## first transition state in the aqueous cleavage of the Si-Si bond of SiF3-SiH2CH3 (a cluster model of carbon-doped silicon) by HF2⁻, 3 further explicit waters, etchant at 1 mol/L, associative path; at this point: Si-F forms
B3LYP-D4/C-PCM results
Si–Si(leaving group) distance: 2.333 angstrom
magnitude of the imaginary frequency ν‡: 119 cm-1
forming Si–F bond distance: 2.299 angstrom
bond angle between the attacking and departing groups: 79 °

## first transition state in the aqueous oxidation of the Si-Si bond of SiF3-SiH(SiH3)2 (a cluster model of silicon) by peracetic acid, 3 further explicit waters, etchant at 1 mol/L, multistep oxidation; at this point: Si-O forms and H transfer
B3LYP-D4/C-PCM results
Si–Si(leaving group) distance: 2.332 angstrom
magnitude of the imaginary frequency ν‡: 372 cm-1
forming Si–O bond distance: 2.130 angstrom
bond angle between the attacking and departing groups: 88 °

## the first transition state in the aqueous oxidation of the Si-Si bond of SiH(OSiH3)(SiH3)-SiH3 (a cluster model of silicon's native oxide) by H2O2 with HF, 3 further explicit waters, etchant at 1 mol/L, its parts already together, multistep oxidation; at this point: Si-O forms and 2 H transfers
B3LYP-D4/C-PCM results
Si–Si(leaving group) distance: 2.354 angstrom
magnitude of the imaginary frequency ν‡: 543 cm-1
forming Si–O bond distance: 2.087 angstrom
bond angle between the attacking and departing groups: 90 °

## TS1 for HF-induced cleavage of the Si-Si bond of the Si cluster model SiH(SiH3)2-SiH3 in water, 4 further explicit waters, etchant at 1 mol/L, associative path; at this point: Si-F forms and 2 H transfers
B3LYP-D4/C-PCM results
Si–Si(leaving group) distance: 2.442 angstrom
magnitude of the imaginary frequency ν‡: 39 cm-1
forming Si–F bond distance: 2.004 angstrom
bond angle between the attacking and departing groups: 176 °

## the fourth transition state in the aqueous cleavage of the Si-Si bond of SiF3-SiF3 (a cluster model of silicon) by HF2⁻, 3 further explicit waters, etchant at 1 mol/L, associative path; at this point: 2 H transfers
B3LYP-D4/C-PCM results
Si–Si(leaving group) distance: 4.364 angstrom
magnitude of the imaginary frequency ν‡: 365 cm-1

## the second intermediate in the aqueous oxidation of the Si-Si bond of SiF3-SiH2F (a cluster model of silicon) by HO2⁻, 3 further explicit waters, etchant at 1 mol/L, multistep oxidation; at this point: with the bond whole
B3LYP-D4/C-PCM results
Si–Si(leaving group) distance: 2.363 angstrom

## the third intermediate in the aqueous cleavage of the Si-Si bond of SiH2(SiH3)-SiH3 (a cluster model of silicon) by F⁻, 6 further explicit waters, etchant at 1 mol/L, associative path; at this point: with the bond broken and a new group on the center
B3LYP-D4/C-PCM results
Si–Si(leaving group) distance: 4.035 angstrom

## first intermediate in the aqueous cleavage of the Si-Si bond of SiF3-Si(SiH3)2GeH3 (a cluster model of SiGe) by HF2⁻, 3 further explicit waters, etchant at 1 mol/L, associative path; at this point: adduct
B3LYP-D4/C-PCM results
Si–Si(leaving group) distance: 2.346 angstrom

## the third transition state in the aqueous cleavage of the Si-Si bond of Si(OH)2-Si on an edge of a ten-atom cage cut from silicon and capped with H, as on a (100) face (a cluster model of silicon) by water (helped by H3PO4), 3 further explicit waters, etchant at 1 mol/L, associative path; at this point: H transfer
B3LYP-D4/C-PCM results
Si–Si(leaving group) distance: 4.449 angstrom
magnitude of the imaginary frequency ν‡: 706 cm-1